{"compound": "low-density amorphous structure of InGaZnO4 at 4.75 grams per cubic centimetre", "system": "O atom (neighbours In at 2.09 Å (which has 5 O), In at 2.12 Å (5 O), In at 2.15 Å (4 O); 2.46 Å from the defect) at an O vacancy (charge 0; the missing O was bonded to 3 In; nearest metals In at 1.7 Å, In at 1.9 Å, In at 2.0 Å, Zn at 3.1 Å and Zn at 3.4 Å)", "method": "LAK ΔSCF on r2SCAN geometries", "remark": "not checked against measurements; a learned potential made the glass", "ΔEB(O 1s) with respect to the pristine-film O average [eV]": -0.83}
{"compound": "(101)-oriented α-cristobalite SiO2 with a single-silanol surface concentration of 4.9 × 10¹⁴ cm⁻²", "system": "O atom (in Cl2H2MoNO; bonded to Mo) of the adsorbed product of the step O-MoOCl3* + NH3 → O-MoOCl2(NH2)* + HCl (earlier: MoOCl4 binds at O-H and loses Cl as HCl), surface concentration Γ = 0.61 nm⁻²", "method": "HSE06 ΔSCF on r2SCAN+rVV10 geometries", "remark": "not checked against measurements; the product may have lower forms", "O 1s core-level shift with respect to Mo-bound O in gaseous MoOCl4 [eV]": -1.04}